Simulation summary

crystal	case	theory	remark	relaxed oxygen depth below the host's highest atom, negative above it, for the atom that stays [Å]	number of ruptured slab bonds left unhealed between the remaining atoms after relaxation	number of bonds newly made in the slab between the atoms left, after relaxation
surface-fluorinated monoclinic HfO2(-111) (F areal density 18.3 nm⁻²)	one impact of a neutral 5 eV O atom, incident along the normal, on a line that passes 1.14 Å from F 1.0 Å above the top and 1.30 Å from Hf 0.5 Å below the top, slab at 0 K	PBEsol molecular dynamics	not checked against measurements; one trajectory, not a mean	-1.0	2	0.00